At the rev-vdW-DF2 level, the reaction 1/2 [RhCl3]2(g) + SiH3CH3(g) → Rh(s) + SiCl3CH3(g) + 3/2 H2(g) (remark: this method missed its lab check, putting depositions too far uphill) shows a ΔE_rxn (electronic) of -4.32 eV, a thermodynamic driving force as ΔG of reaction at 200 °C, each gas at 1 bar of -4.73 eV, a thermodynamic driving force as ΔG of reaction at 300 °C, each gas at 1 bar of -4.80 eV and a thermodynamic driving force as ΔG of reaction at 400 °C, each gas at 1 bar of -4.88 eV.

At the rev-vdW-DF2 level, the reaction Ti(CH3CH(CH3)O)4(g) + 1/2 [AlI3]2(g) + 7/2 H2(g) → TiAl(s) + 4 CH3CH(CH3)OH(g) + 3 HI(g) (remark: this method missed its lab check, putting depositions too far uphill) shows a ΔE_rxn (electronic) of 6.68 eV, a thermodynamic driving force as ΔG of reaction at 200 °C, each gas at 1 bar of 5.18 eV, a thermodynamic driving force as ΔG of reaction at 300 °C, each gas at 1 bar of 4.82 eV and a thermodynamic driving force as ΔG of reaction at 400 °C, each gas at 1 bar of 4.49 eV.

At the rev-vdW-DF2 level, the reaction Ir(CH2CHCH2)3(g) + Al(C2H5)3(g) → IrAl(s) + 15/2 C2H4(g) (remark: this method missed its lab check, putting depositions too far uphill) shows a ΔE_rxn (electronic) of 0.64 eV, a thermodynamic driving force as ΔG of reaction at 200 °C, each gas at 1 bar of -3.64 eV, a thermodynamic driving force as ΔG of reaction at 300 °C, each gas at 1 bar of -4.46 eV and a thermodynamic driving force as ΔG of reaction at 400 °C, each gas at 1 bar of -5.26 eV.

According to rev-vdW-DF2, the reaction 2 Ru(CO)5(g) + 3/2 Si2H6(g) → Ru2Si3(s) + 10 CO(g) + 9/2 H2(g) (remark: this method missed its lab check, putting depositions too far uphill) has a ΔE_rxn (electronic) of 3.07 eV, a thermodynamic driving force as ΔG of reaction at 200 °C, each gas at 1 bar of -4.24 eV, a thermodynamic driving force as ΔG of reaction at 300 °C, each gas at 1 bar of -5.62 eV and a thermodynamic driving force as ΔG of reaction at 400 °C, each gas at 1 bar of -6.99 eV.

At the RPBE//rev-vdW-DF2 level, the reaction Ru(chd)(CO)3(g) → Ru(s) + chd(g) + 3 CO(g) (chd: 1,3-cyclohexadiene) (remark: this method missed its lab check, putting depositions too far uphill) shows a ΔE_rxn (electronic) of 2.43 eV, a thermodynamic driving force as ΔG of reaction at 200 °C, each gas at 1 bar of 0.12 eV, a thermodynamic driving force as ΔG of reaction at 300 °C, each gas at 1 bar of -0.32 eV and a thermodynamic driving force as ΔG of reaction at 400 °C, each gas at 1 bar of -0.75 eV.

At the optB88-vdW//rev-vdW-DF2 level, the reaction MoO2I2(g) + 3/2 Si2H6(g) → Mo(s) + SiI2(g) + 2 SiO(g) + 9/2 H2(g) (remark: this method missed its lab check, putting depositions too far uphill) shows a ΔE_rxn (electronic) of 3.04 eV, a thermodynamic driving force as ΔG of reaction at 200 °C, each gas at 1 bar of -0.16 eV, a thermodynamic driving force as ΔG of reaction at 300 °C, each gas at 1 bar of -0.77 eV and a thermodynamic driving force as ΔG of reaction at 400 °C, each gas at 1 bar of -1.38 eV.

According to r2SCAN+rVV10//rev-vdW-DF2, the reaction IrH(CO)4(g) + 2 O2(g) → Ir(s) + 4 CO2(g) + 1/2 H2(g) (remark: this method missed its lab check, putting depositions too far uphill) has a ΔE_rxn (electronic) of -10.13 eV, a thermodynamic driving force as ΔG of reaction at 200 °C, each gas at 1 bar of -10.54 eV, a thermodynamic driving force as ΔG of reaction at 300 °C, each gas at 1 bar of -10.65 eV and a thermodynamic driving force as ΔG of reaction at 400 °C, each gas at 1 bar of -10.75 eV.

According to rev-vdW-DF2, the reaction 1/2 [NiCl2]2(g) + 8 SiH2Cl2(g) → NiSi2(s) + 6 SiHCl3(g) + 5 H2(g) (remark: this method missed its lab check, putting depositions too far uphill) has a ΔE_rxn (electronic) of -4.12 eV, a thermodynamic driving force as ΔG of reaction at 200 °C, each gas at 1 bar of -4.95 eV, a thermodynamic driving force as ΔG of reaction at 300 °C, each gas at 1 bar of -5.08 eV and a thermodynamic driving force as ΔG of reaction at 400 °C, each gas at 1 bar of -5.23 eV.

According to rev-vdW-DF2, the reaction RhCp(CO)2(g) + 2 AlH3(N(CH3)3)(g) → RhAl(s) + AlCp(g) + 2 N(CH3)3(g) + 2 CO(g) + 3 H2(g) (remark: this method missed its lab check, putting depositions too far uphill) has a ΔE_rxn (electronic) of -0.03 eV, a thermodynamic driving force as ΔG of reaction at 200 °C, each gas at 1 bar of -3.29 eV, a thermodynamic driving force as ΔG of reaction at 300 °C, each gas at 1 bar of -3.91 eV and a thermodynamic driving force as ΔG of reaction at 400 °C, each gas at 1 bar of -4.53 eV.

According to rev-vdW-DF2, MoSi2(s) formation via Mo(PF3)6(g) + 2 SiH2I2(g) → MoSi2(s) + 6 PF3(g) + 4 HI(g) (remark: this method missed its lab check, putting depositions too far uphill) has a ΔE_rxn (electronic) of 3.91 eV, a thermodynamic driving force as ΔG of reaction at 200 °C, each gas at 1 bar of -1.67 eV, a thermodynamic driving force as ΔG of reaction at 300 °C, each gas at 1 bar of -2.71 eV and a thermodynamic driving force as ΔG of reaction at 400 °C, each gas at 1 bar of -3.73 eV.

According to r2SCAN+rVV10//rev-vdW-DF2, the reaction Ta(CH3O)5(g) + 3 Al(CH3)3(g) → Al3Ta(s) + 3/2 CH3OH(g) + 7/2 CO(g) + 9 CH4(g) (remark: this method missed its lab check, putting depositions too far uphill) has a ΔE_rxn (electronic) of 2.25 eV, a thermodynamic driving force as ΔG of reaction at 200 °C, each gas at 1 bar of -3.50 eV, a thermodynamic driving force as ΔG of reaction at 300 °C, each gas at 1 bar of -4.60 eV and a thermodynamic driving force as ΔG of reaction at 400 °C, each gas at 1 bar of -5.68 eV.

At the RPBE//rev-vdW-DF2 level, the reaction 12/7 Ni2Si(s) + Ni(CH2CHCH2)2(g) → 1/7 Ni31Si12(s) + 7/2 C(s) + 5/2 CH4(g) (remark: this method missed its lab check, putting depositions too far uphill) shows a ΔE_rxn (electronic) of -3.46 eV, a thermodynamic driving force as ΔG of reaction at 200 °C, each gas at 1 bar of -4.24 eV, a thermodynamic driving force as ΔG of reaction at 300 °C, each gas at 1 bar of -4.39 eV and a thermodynamic driving force as ΔG of reaction at 400 °C, each gas at 1 bar of -4.53 eV.

According to optB88-vdW//rev-vdW-DF2, the reaction NiCp(NO)(g) + 1/2 Si2Cl6(g) + 9/2 H2(g) → NiSi(s) + CpH(g) + 3 HCl(g) + NH3(g) + H2O(g) (remark: this method missed its lab check, putting depositions too far uphill) has a ΔE_rxn (electronic) of -1.73 eV, a thermodynamic driving force as ΔG of reaction at 200 °C, each gas at 1 bar of -1.57 eV, a thermodynamic driving force as ΔG of reaction at 300 °C, each gas at 1 bar of -1.64 eV and a thermodynamic driving force as ΔG of reaction at 400 °C, each gas at 1 bar of -1.70 eV.

At the r2SCAN+rVV10//rev-vdW-DF2 level, the net deposition reaction TiBr4 (g) + 4⁄3 Si3H8 (g) -> TiSi2 (s) + 2 SiBr2 (g) + 16⁄3 H2 (g) (remark: this method missed its lab check, putting depositions too far uphill) shows a ΔE_rxn (electronic) of 3.00 eV, a thermodynamic driving force as ΔG of reaction at 200 °C, each gas at 1 bar of 0.05 eV, a thermodynamic driving force as ΔG of reaction at 300 °C, each gas at 1 bar of -0.50 eV and a thermodynamic driving force as ΔG of reaction at 400 °C, each gas at 1 bar of -1.05 eV.

According to RPBE//rev-vdW-DF2, the deposition reaction Co(CO)4 + 2 SiHCl3 + 2 H2 → CoSi2 + 4 CO + 6 HCl (solid CoSi2, all other species gaseous) (remark: this method missed its lab check, putting depositions too far uphill) has a ΔE_rxn (electronic) of 5.22 eV, a thermodynamic driving force as ΔG of reaction at 200 °C, each gas at 1 bar of 1.84 eV, a thermodynamic driving force as ΔG of reaction at 300 °C, each gas at 1 bar of 1.18 eV and a thermodynamic driving force as ΔG of reaction at 400 °C, each gas at 1 bar of 0.52 eV.

At the r2SCAN+rVV10//rev-vdW-DF2 level, the reaction Ti(N(CH3)2)4(g) + 3/2 [AlI3]2(g) + 5/2 H2(g) → Al3Ti(s) + 4 CH3NCH2(g) + 9 HI(g) (remark: this method missed its lab check, putting depositions too far uphill) shows a ΔE_rxn (electronic) of 15.73 eV, a thermodynamic driving force as ΔG of reaction at 200 °C, each gas at 1 bar of 9.26 eV, a thermodynamic driving force as ΔG of reaction at 300 °C, each gas at 1 bar of 8.12 eV and a thermodynamic driving force as ΔG of reaction at 400 °C, each gas at 1 bar of 6.98 eV.

At the r2SCAN+rVV10//rev-vdW-DF2 level, the reaction 3/2 [RhCl(CO)2]2(g) + 11/2 SiH3N(CH3)2(g) → Rh3Si4(s) + 11/2 CH3NCH2(g) + 3/2 SiCl2(g) + 6 CO(g) + 11 H2(g) (remark: this method missed its lab check, putting depositions too far uphill) shows a ΔE_rxn (electronic) of 8.49 eV, a thermodynamic driving force as ΔG of reaction at 200 °C, each gas at 1 bar of -3.64 eV, a thermodynamic driving force as ΔG of reaction at 300 °C, each gas at 1 bar of -5.80 eV and a thermodynamic driving force as ΔG of reaction at 400 °C, each gas at 1 bar of -7.98 eV.

At the rev-vdW-DF2 level, the reaction TaF5(g) + 39/4 SiH2Cl2(g) → TaSi2(s) + 5/4 SiF4(g) + 13/2 SiHCl3(g) + 13/2 H2(g) (remark: this method missed its lab check, putting depositions too far uphill) shows a ΔE_rxn (electronic) of -3.13 eV, a thermodynamic driving force as ΔG of reaction at 200 °C, each gas at 1 bar of -4.44 eV, a thermodynamic driving force as ΔG of reaction at 300 °C, each gas at 1 bar of -4.66 eV and a thermodynamic driving force as ΔG of reaction at 400 °C, each gas at 1 bar of -4.91 eV.

At the r2SCAN+rVV10//rev-vdW-DF2 level, the reaction 3 Ir(C2H4)2Cp(g) + 10 SiH2I2(g) → Ir3Si5(s) + 3 CpH(g) + 5 SiI4(g) + 6 C2H4(g) + 17/2 H2(g) (remark: this method missed its lab check, putting depositions too far uphill) shows a ΔE_rxn (electronic) of -5.72 eV, a thermodynamic driving force as ΔG of reaction at 200 °C, each gas at 1 bar of -11.18 eV, a thermodynamic driving force as ΔG of reaction at 300 °C, each gas at 1 bar of -12.23 eV and a thermodynamic driving force as ΔG of reaction at 400 °C, each gas at 1 bar of -13.28 eV.

According to RPBE//rev-vdW-DF2, the reaction Ru(EtCp)2(g) + SiHCl3(g) → RuSi(s) + 2 cyclo[C(CHCH3)CHCHCHCH](g) + 3 HCl(g) (remark: this method missed its lab check, putting depositions too far uphill) has a ΔE_rxn (electronic) of 3.00 eV, a thermodynamic driving force as ΔG of reaction at 200 °C, each gas at 1 bar of 0.40 eV, a thermodynamic driving force as ΔG of reaction at 300 °C, each gas at 1 bar of -0.08 eV and a thermodynamic driving force as ΔG of reaction at 400 °C, each gas at 1 bar of -0.56 eV.

According to RPBE//rev-vdW-DF2, the reaction NbH3Cp2(g) + 43/12 SiH2I2(g) → NbSi2(s) + 19/12 SiI4(g) + 10/3 CH3CCH(g) + 3 H2(g) + 5/6 HI(g) (remark: this method missed its lab check, putting depositions too far uphill) has a ΔE_rxn (electronic) of 3.46 eV, a thermodynamic driving force as ΔG of reaction at 200 °C, each gas at 1 bar of 0.54 eV, a thermodynamic driving force as ΔG of reaction at 300 °C, each gas at 1 bar of -0.05 eV and a thermodynamic driving force as ΔG of reaction at 400 °C, each gas at 1 bar of -0.64 eV.

At the r2SCAN+rVV10//rev-vdW-DF2 level, the reaction 5/6 NbSi2(s) + Nb(CH3)3Cl2(g) → 11/6 NbC(s) + 7/6 SiC(s) + 1/2 SiCl4(g) + 9/2 H2(g) (remark: this method missed its lab check, putting depositions too far uphill) shows a ΔE_rxn (electronic) of -1.01 eV, a thermodynamic driving force as ΔG of reaction at 200 °C, each gas at 1 bar of -3.64 eV, a thermodynamic driving force as ΔG of reaction at 300 °C, each gas at 1 bar of -4.01 eV and a thermodynamic driving force as ΔG of reaction at 400 °C, each gas at 1 bar of -4.39 eV.

According to rev-vdW-DF2, the reaction Al(CH3)3(g) + 1/2 [NiCl2]2(g) → Ni(s) + Al(CH3)Cl2(g) + 2 CH3(g) (remark: this method missed its lab check, putting depositions too far uphill) has a ΔE_rxn (electronic) of 0.49 eV, a thermodynamic driving force as ΔG of reaction at 200 °C, each gas at 1 bar of -0.50 eV, a thermodynamic driving force as ΔG of reaction at 300 °C, each gas at 1 bar of -0.67 eV and a thermodynamic driving force as ΔG of reaction at 400 °C, each gas at 1 bar of -0.84 eV.

According to r2SCAN+rVV10//rev-vdW-DF2, the reaction WOF4(g) + 4 SiH3CH3(g) → WSi2(s) + 2 SiF2(g) + CO(g) + 15/2 H2(g) + 3 CH3(g) (remark: this method missed its lab check, putting depositions too far uphill) has a ΔE_rxn (electronic) of 8.09 eV, a thermodynamic driving force as ΔG of reaction at 200 °C, each gas at 1 bar of 2.04 eV, a thermodynamic driving force as ΔG of reaction at 300 °C, each gas at 1 bar of 0.97 eV and a thermodynamic driving force as ΔG of reaction at 400 °C, each gas at 1 bar of -0.11 eV.